First-principles data

According to LAK on r²SCAN geometries, an O atom (bonded to 2 In and 2 Zn; 3.49 Å from the defect) at an O vacancy holding two H (charge 0; as one H on metal and a hydroxyl; the missing O was bonded to 3 In; nearest metals In at 2.0 Å, In at 2.1 Å, In at 2.3 Å, Zn at 3.0 Å and Zn at 3.2 Å) in amorphous InGaZnO4 (remark: such values missed their lab check; a learned potential made the glass; it may ionize in a larger cell; includes a lasting rearrangement of the glass; the sign means little, as η is near 1) has a ¹⁷O C_Q of -2.07 MHz.